Computed values

compound  case  functional  remark  result
the reaction Ru(acac)3* → Ru(CH3C(O)CHC(CH2)O)(acac)2* + H* on Ru(10-15) precovered with 8.9 H per nm²  1.69 nm² cell, acac: acetylacetonate  harmonic transition-state theory on rev-vdW-DF2  this method missed its lab check on clean surfaces' barriers; may be too fast, as any rise to the separated fragments isn't counted  log10 of the forward rate constant in s⁻¹ (200 °C) 11.8; log10 of the forward rate constant in s⁻¹ (300 °C) 11.9; log10 of the forward rate constant in s⁻¹ (400 °C) 12.0; log10 of the reaction probability per collision from the gas (300 °C, if the layer doesn't block it) 0.0
the reaction IrCp(CO)2* → IrCp(CO)* + CO* on Ir(111) precovered with 5.0 O per nm²  1.61 nm² cell  harmonic transition-state theory on optB88-vdW//rev-vdW-DF2  the same calculation in rev-vdW-DF2 missed its lab check on clean surfaces' barriers; an adsorbate's ring lies on the surface, and has nearly left its metal; may be too fast, as any rise to the separated fragments isn't counted  log10 of the forward rate constant in s⁻¹ (200 °C) 7.5; log10 of the forward rate constant in s⁻¹ (300 °C) 8.5; log10 of the forward rate constant in s⁻¹ (400 °C) 9.2
N(CH3)2 elimination from Mo((CH3)3CN)2(N(CH3)2)2* to Mo((CH3)3CN)2(N(CH3)2)* + N(CH3)2* on Mo(321) with a CO precoverage of 5.4 per nm²  in-plane cell area 1.67 nm²  harmonic transition-state theory on r²SCAN+rVV10//rev-vdW-DF2  the same calculation in rev-vdW-DF2 missed its lab check on clean surfaces' barriers; the barrier may be far too high, as the path may not begin at the reactant's lowest pose; may be too fast, as any rise to the separated fragments isn't counted  log10 of the forward rate constant in s⁻¹ (200 °C) 5.5; log10 of the forward rate constant in s⁻¹ (300 °C) 6.5; log10 of the forward rate constant in s⁻¹ (400 °C) 7.3; log10 of the reaction probability per collision from the gas (300 °C, if the layer doesn't block it) 0.0
RhCl(PF3)2* + Al* → Rh(PF3)2* + AlCl* on Rh(211) predosed to 5.6 Al per nm²  in-plane cell area 1.78 nm²  harmonic transition-state theory on r²SCAN+rVV10//rev-vdW-DF2  the same calculation in rev-vdW-DF2 missed its lab check on clean surfaces' barriers; an adsorbed state may be short-lived; it may split as it lands; the slab's lower magnetic state isn't used; may be too fast, as any rise to the separated fragments isn't counted  log10 of the forward rate constant in s⁻¹ (200 °C, per site at unit coverages) 12.4; log10 of the forward rate constant in s⁻¹ (300 °C, per site at unit coverages) 12.4; log10 of the forward rate constant in s⁻¹ (400 °C, per site at unit coverages) 12.5